Calculated properties

α-cristobalite SiO2(101) with 4.9 single silanols per nm², reaction O-H* + O-Sn(NMe2)3* → (O)2Sn(NMe2)2* + HNMe2 (later ligand exchange; following O-H* + Sn(NMe2)4 → O-Sn(NMe2)3* + HNMe2; the grafted Sn is bonded to one O of the surface), 1.63 nm² cell by RPBE//r2SCAN+rVV10 (remark: r2SCAN+rVV10 missed its lab check on barriers; a higher saddle may lie on the way; the saddle covers only a later part of the step) → activation barrier 0.42 eV, overall barrier (largest rise from any state to a later one, desorption included) 0.42 eV